First-principles data

Compound  Space group  Case  Method  Remark  Result
Mg3 P3 Sc1  #160  -  DFT-HSE06  -  formation energy -0.88 eV/atom
Bi1 In1 S4 Tl2  #12  -  DFT-HSE06  -  calculated band-gap energy 1.34 eV
Rb8In27Sb19  R3  -  DFT-HSE06  -  calculated smallest direct band-gap energy E$_{g}$,dir 0.47 eV
NaAlF4  Cmcm  (010) surface  DFT-r2SCAN  -  surface energy 0.32 J/m^2
Cu1 O2 V1  #12  -  r²SCAN+U  -  ρ 5.36 g/cm3; energy relative to competing phases 36 meV atom⁻¹
Rb3 Re4 Te10 Tl1  #146  -  r²SCAN+rVV10  -  magnetic moment per atom 0.00 Bohr magnetons per atom
(01-18) Ba2 N1 Sb1 Sn1 surface  #160  -  r²SCAN+rVV10  perhaps lowered by a distortion  surface energy 0.58 J/m^2
Au1 C1 Ta2  #194  -  DFT-PBEsol  -  ρ 16.38 g/cm3; energy relative to competing phases -6 meV atom⁻¹; electronic density of states at the Fermi level N(E$_{F}$) 0.47 per eV per atom
SrAs  P-62m  -  a fit to the RPA's screening (on r²SCAN's bands)  -  range-separation parameter μ 1.17 Å⁻¹
Au4 Pd5 Sm1  #65  -  DFT-r2SCAN  -  cell volume per atom 17.1 Å^3/atom
(20-1) Cu1 K5 O4 surface  #14  -  r²SCAN+U  perhaps lowered by a distortion  surface energy 0.41 J/m^2
O9 Sr3 W2  #15  -  DFT-HSE06  -  calculated band-gap energy 4.32 eV
BaGeO3  P212121  -  DFT-r2SCAN  -  K$_{0}$ 56 GPa
As1 Ba2 Cd1 P1  #36  -  AMSET without the carriers' screening of phonons (r²SCAN's bands fitted to HSE06's, with spin-orbit coupling)  -  ratio of POP to total scattering rate for electrons in the pristine crystal at T = 900 K 98 %; thermoelectric power factor (PF) anisotropy ratio, best/worst axis, with electron doping optimised for the best axis (AMSET, T = 900 K) 206.6; (S²σ)_max along the best-performing axis (n-type, T = 900 K, AMSET) 15.2 μW/(cm K²); σ (AMSET, n$_{e}$ = 10¹⁹ cm⁻³, T = 900 K) 40 S/cm; electron mobility at n = 10¹⁹ cm⁻³ and 900 K (AMSET) 25 cm²/(V s)
B3 F10 N1 O1  #1  -  r²SCAN+rVV10  -  ρ 2.33 g/cm3; energy relative to competing phases 4 meV atom⁻¹; atomisation energy per atom 4.93 eV/atom
Rb1 S2 Ta1  #194  -  DFT-HSE06  -  calculated smallest direct band-gap energy E$_{g}$,dir 1.56 eV
Br4 Cl3 Nb3 Te1  #156  -  r²SCAN+rVV10  -  K$_{0}$ 25 GPa
In2 Nb5 Si1  #140  -  DFT-r2SCAN  -  calculated band-gap energy 0.00 eV
Fe5 O4 S1  #194  -  DFT-r2SCAN  -  max. atomic moment 3.52 μ_B; net magnetization 0.00 T; energy by which FM order is favored over the best competing order -57 meV per magnetic atom
Al1 B1 N2  #122  temperature: 300, grain: 20, mass of: B, mass: 27.0  Boltzmann equation in r²SCAN, with B's mass set to 27  -  relative coherence contribution to the lattice thermal conductivity at room temperature (BTE, r2SCAN, one element's mass changed) 1.00 %; four-phonon contribution to the total scattering rate of heat-carrying phonons at room temperature with one element's mass modified (BTE, r2SCAN) 1.0 %; mean free path above which phonons carry half of the heat at room temperature (Boltzmann transport equation, r²SCAN, altered mass for one element) 107.0 nm; r2SCAN phonon thermal conductivity in the a direction at room temperature from Boltzmann transport theory with one element's mass artificially altered 90.97 W/m·K; b-direction κ$_{ph}$ at room temperature from the Peierls–Boltzmann equation at the r²SCAN level, with one element assigned a different atomic mass 90.97 W/m·K; lattice thermal conductivity along the c axis at room temperature (BTE, r2SCAN, one element's mass modified) 73.70 W/m·K
Cd1 In2 P4 Sn1  #121  temperature: 300  DFT-r2SCAN  -  LTC in the direction of easiest heat flow at room temperature from the phonon Boltzmann equation at the r2SCAN level 27.48 W/m·K; isotropic average of the lattice thermal conductivity tensor at room temperature without isotopic disorder (phonon Boltzmann equation, r2SCAN meta-GGA) 28.43 W/m·K; fractional four-phonon contribution to the inverse lifetime of heat-carrying phonons at room temperature from Boltzmann transport theory at the r2SCAN level 18.4 %; phonon mean free path at 50% cumulative lattice thermal conductivity at room temperature (BTE, r2SCAN) 468.8 nm; κ$_{L}$ along a at room temperature (BTE, r2SCAN) 27.27 W/m·K; b-axis lattice thermal conductivity at room temperature from the Boltzmann transport equation with r2SCAN 27.27 W/m·K
Al1 B1 Ca1 O4  #173  -  DFT-r2SCAN  without LO-TO splitting  highest Γ-point phonon frequency 1425 cm^-1
KNa5AlAs3  P-1  -  DFT-r2SCAN  -  ρ 2.76 g/cm3; atomisation energy per atom 2.45 eV/atom
yuanjiangite (AuSn)  -  -  DFT-r2SCAN  -  K$_{0}$ 86 GPa